Computed values

(cyclopentadienyl)tris(dimethylamido)hafnium adsorbed on a full inhibitor layer of thiophene (bound by thiophene → C4H4S*; 2.5 per nm²), less one molecule per cell, on bare Ru(0001) surface (1.57 nm² slab cell, gas phase at 10 Pa) was studied in transition-state theory on r²SCAN+rVV10 (remark: not checked against measurements; with estimated vibrations), where its log10 of the equilibrium site occupancy (fraction of sites) by the intact molecule at 250 °C, neglecting reactions equals -6.6.
WCl5 adsorbed on a full inhibitor layer of bis(dimethylamino)dimethylsilane (bound by SiMe2(NMe2)2 → SiC4H12N* + C2H6N*; 1.1 per nm²), less one molecule per cell, on pristine TiN(100) (1.78 nm² slab cell, gas phase at 10 Pa) was studied in transition-state theory on optB88-vdW//r²SCAN+rVV10 (remark: not checked against measurements; its electronic state is in doubt; with estimated vibrations), where its log10 of the equilibrium site occupancy (fraction of sites) by the intact molecule at 400 °C, neglecting reactions equals 0.0.
Within transition-state theory on ωB97M-V//r²SCAN+rVV10, (cyclopentadienyl)trimethoxohafnium adsorbed on a full inhibitor layer of acetic acid (bound by AcOH + NH2* → C2H3O2* + NH3; 4.3 per nm²), less one molecule per cell, on a-Si3N4 with an areal density of 4.3 per nm² for NH2 and 4.3 per nm² for NH (1.16 nm² slab cell, gas phase at 10 Pa) (remark: not checked against measurements; one patch of a glass that a learned potential made; the slab has a lower form; with estimated vibrations) is found to have a log10 of the equilibrium site occupancy (fraction of sites) by the intact molecule at 250 °C, neglecting reactions of -4.4.
Within transition-state theory on rev-vdW-DF2//r²SCAN+rVV10, (cyclopentadienyl)tris(dimethylamido)hafnium adsorbed on a full inhibitor layer of hexafluoroacetylacetone (enol) (bound by Hhfac → C5HO2F6* + ½ H2; 2.7 per nm²), less one molecule per cell, on bare Cu(111) surface (1.48 nm² slab cell, gas phase at 10 Pa) (remark: not checked against measurements; the inhibitors move aside, over an unknown barrier; with estimated vibrations) is found to have a log10 of the equilibrium site occupancy (fraction of sites) by the intact molecule at 250 °C, neglecting reactions of -7.4.
Aniline adsorbed on amorphous WO3 with 4.1 OH per nm² (a model of tungsten's native oxide) (1.46 nm² cell, gas at 10 Pa) was studied in transition-state theory on rev-vdW-DF2//r²SCAN+rVV10 (remark: not checked against measurements; one patch of a glass that a learned potential made), where its log10 of the equilibrium site occupancy (fraction of sites) by the intact molecule at 250 °C, neglecting reactions equals -4.8.
MoOCl4 adsorbed on a full inhibitor layer of (dimethylamino)trimethylsilane (bound by SiMe3(NMe2) + H* → SiC3H9* + C2H7N; 2.8 per nm²) on amorphous SiO2 with 4.1 OH/nm² (1.45 nm² slab cell, gas phase at 10 Pa) was studied in transition-state theory on rev-vdW-DF2//r²SCAN+rVV10 (remark: not checked against measurements; one patch of a glass that a learned potential made; the slab has a lower form; with estimated vibrations), where its log10 of the equilibrium site occupancy (fraction of sites) by the intact molecule at 400 °C, neglecting reactions equals -10.2.
Within transition-state theory on rev-vdW-DF2//r²SCAN+rVV10, MoCl5 adsorbed on a full inhibitor layer of (dimethylamino)trimethylsilane (bound by SiMe3(NMe2) → SiC5H14N* + ½ H2; 2.0 per nm²), less one molecule per cell, on bare Co(0001) surface (1.47 nm² slab cell, gas phase at 10 Pa) (remark: not checked against measurements; with estimated vibrations) is found to have a log10 of the equilibrium site occupancy (fraction of sites) by the intact molecule at 400 °C, neglecting reactions of 0.0.
MoCl5 adsorbed on a full inhibitor layer of bis(dimethylamino)dimethylsilane (bound by SiMe2(NMe2)2 → SiC4H12N* + C2H6N*; 1.3 per nm²), less one molecule per cell, on bare W(110) surface (1.48 nm² slab cell, gas phase at 10 Pa) was studied in transition-state theory on optB88-vdW//r²SCAN+rVV10 (remark: not checked against measurements; with estimated vibrations), where its log10 of the equilibrium site occupancy (fraction of sites) by the intact molecule at 400 °C, neglecting reactions equals 0.0.
Within transition-state theory on optB88-vdW//r²SCAN+rVV10, butyltrihydroxysilane adsorbed on bare Mo(110) surface (1.12 nm² slab cell, gas phase at 10 Pa) (remark: not checked against measurements) is found to have a log10 of the equilibrium site occupancy (fraction of sites) by the intact molecule at 250 °C, neglecting reactions of -0.3.
Within transition-state theory on optB88-vdW//r²SCAN+rVV10, MoCl5 adsorbed on a full inhibitor layer of pyridine (bound by pyridine → C5H4N* + H*; 3.8 per nm²), less one molecule per cell, on bare C54-TiSi2(001) slab (1.57 nm² slab cell, gas phase at 10 Pa) (remark: not checked against measurements; the slab has a lower form; with estimated vibrations) is found to have a log10 of the equilibrium site occupancy (fraction of sites) by the intact molecule at 400 °C, neglecting reactions of 0.0.
Tricarbonyl(trimethylenemethane)ruthenium adsorbed on a full inhibitor layer of butanal (bound by butanal + H* → C4H9O*; 3.0 per nm²), less one molecule per cell, on hydroxylated m-ZrO2(-111) with 4.5 × 10¹⁴ bridging OH/cm² (1.33 nm² slab cell, gas phase at 10 Pa) was studied in transition-state theory on rev-vdW-DF2//r²SCAN+rVV10 (remark: not checked against measurements; with estimated vibrations), where its log10 of the equilibrium site occupancy (fraction of sites) by the intact molecule at 250 °C, neglecting reactions equals -7.0.
Within transition-state theory on HSE06-D3(BJ)//r²SCAN+rVV10, butanethiol adsorbed on (2×1)-reconstructed Si(100) with each dimer capped by one OH and one H (OH groups all on the same side of the row) (1.18 nm² slab cell, gas phase at 10 Pa) (remark: not checked against measurements) is found to have a log10 of the equilibrium site occupancy (fraction of sites) by the intact molecule at 250 °C, neglecting reactions of -7.7.
MoCl5 adsorbed on a full inhibitor layer of iodoethane (bound by EtI + H* → C2H5* + HI; 4.5 per nm²) on amorphous Al2O3 with 7.2 OH/nm² (1.11 nm² slab cell, gas phase at 10 Pa) was studied in transition-state theory on optB88-vdW//r²SCAN+rVV10 (remark: not checked against measurements; one patch of a glass that a learned potential made; the slab has a lower form; with estimated vibrations), where its log10 of the equilibrium site occupancy (fraction of sites) by the intact molecule at 400 °C, neglecting reactions equals -5.5.
Within transition-state theory on HSE06-D3(BJ)//r²SCAN+rVV10, tetrakis(dimethylamido)hafnium adsorbed on a full inhibitor layer of aniline (bound by aniline + OH* → C6H6N* + H2O; 4.2 per nm²) on Cu2O(100) with a bridging OH density of 5.6 nm⁻², as a model of the native oxide on Cu (1.43 nm² slab cell, gas phase at 10 Pa) (remark: not checked against measurements; with estimated vibrations) is found to have a log10 of the equilibrium site occupancy (fraction of sites) by the intact molecule at 250 °C, neglecting reactions of -8.8.
Pyridine adsorbed on wurtzite CoO(0001) with 5.7 bridging OH per nm² (a model of cobalt's native oxide) (1.40 nm² cell, gas at 10 Pa) was studied in transition-state theory on HSE06-D3(BJ)//r²SCAN+rVV10 (remark: not checked against measurements; includes a rearrangement of the surface), where its log10 of the equilibrium site occupancy (fraction of sites) by the intact molecule at 250 °C, neglecting reactions equals -3.4.
Dimethylbis(methylcyclopentadienyl)hafnium adsorbed on a full inhibitor layer of bis(dimethylamino)dimethylsilane (bound by SiMe2(NMe2)2 + H* → SiC4H12N* + C2H7N; 1.7 per nm²) on amorphous HfO2 with 6.7 OH/nm² (1.19 nm² slab cell, gas phase at 10 Pa) was studied in transition-state theory on r²SCAN+rVV10 (remark: not checked against measurements; crowded by its periodic images; one patch of a glass that a learned potential made; with estimated vibrations), where its log10 of the equilibrium site occupancy (fraction of sites) by the intact molecule at 250 °C, neglecting reactions equals -8.9.
HfCl4 adsorbed on a full inhibitor layer of (dimethylamino)trimethylsilane (bound by SiMe3(NMe2) + H* → SiC3H9* + C2H7N; 2.7 per nm²) on native oxide of molybdenum, modeled as amorphous MoO3 with 4.1 OH per nm² (1.46 nm² slab cell, gas phase at 10 Pa) was studied in transition-state theory on ωB97M-V//r²SCAN+rVV10 (remark: not checked against measurements; one patch of a glass that a learned potential made; with estimated vibrations), where its log10 of the equilibrium site occupancy (fraction of sites) by the intact molecule at 250 °C, neglecting reactions equals -3.2.